First-principles data

| Crystal | Symmetry | Case | Functional | Remark | Electron band mass [m_e] | expt. |
|---|---|---|---|---|---|---|
| chromium oxide bromide (CrOBr) | - | two-dimensional crystal | DFT (PBEsol) | - | 0.85 | - |
| ScGa$_2$BP$_4$ | Pm | under an applied pressure of 4 GPa | DFT (PBE) | - | 0.51 | - |
| Sc$_2$AlN$_3$ | C2/m | - | DFT (PBE) | doubtful | 0.31 | - |
| zirconium(IV) iodide (ZrI$_4$) | P$\bar{4}$3m | biaxially strained by +2% in the (001) plane, cell otherwise fixed | DFT-LDA | doubtful | 1.67 | - |
| SnSi5C6 | C2 | +0.8% biaxial strain in the (100) plane | GFN1-xTB (tight binding) | doubtful | 0.44 | - |
| Al2AsSb | R3m | - | DFT (r2SCAN) | - | 0.13 | - |
| KLaTi$_2$O$_6$ | Amm2 | - | DFT (PBE) | - | 1.01 | - |
| MnBi2S4 | R-3m | - | LAK | - | 0.30 | - |
| HgZn3S4 | P3m1 | +1.12% shear strain between [1-100] and [11-20] | DFT (PBEsol) | - | 0.12 | - |
| KCuH$_2$O$_2$ | C2 | - | PBEsol+D3 | - | 0.88 | - |
| 6H-carborundum | - | +1.5% (0001) biaxial strain | DFT (PBE) | - | 0.44 | unstrained SiC (6H, P63mc): electron mass = 0.61 m_e |
| monoclinic HfO2 | P21/c | +2.4% biaxial strain in the (001) plane, other dimensions held | DFT (PBEsol) | - | 1.40 | - |
| calcium titanium trioxide (CaTiO$_3$) | R$\bar{3}$ | - | rev-vdW-DF2 | doubtful | 2.72 | - |
| ordered Hg$_{0.5}$Zn$_{0.5}$S | P6$_3$mc | under an applied pressure of 3 GPa | DFT (r2SCAN) | - | 0.11 | - |
| HfSiC2 | P63mc | +1.6% biaxial strain in the (0001) plane, other dimensions held | optB88-vdW | - | 0.35 | - |
| titanium orthosilicate (TiSiO$_4$) | Cmmm | - | DFT-LDA | - | 0.82 | - |